Calculated properties

Q: What does r2SCAN give for Au2MnSn (P4/mmm, no. 123)?
A: The Sn 5p PDOS per atom integrated over occupied states is 2.8 and the occupied Sn 5p band center relative to the Fermi level is -3.96 eV.

Q: What does r2SCAN give for Y2TiInN (P4/mmm, no. 123)?
A: The size of the N NMR quadrupolar coupling CQ is 1.17 MHz and the highest N NQR frequency is 0.878 MHz.

Task: estimate the r2SCAN+rVV10 result for AgC6F5 (Cmcm, no. 63).
Answer: elastic modulus c44 6.3 GPa, elastic modulus c55 3.7 GPa and elastic modulus c66 11.6 GPa

Task: estimate the r2SCAN result for BaScSe2F (P4/mmm, no. 123).
Answer: G-modulus 41.9 GPa, Young's modulus E 104 GPa, negative ratio of transverse to axial strain 0.24, mass density 4.99 g/cm3, bulk modulus 66.3 GPa and universal anisotropic index 0.19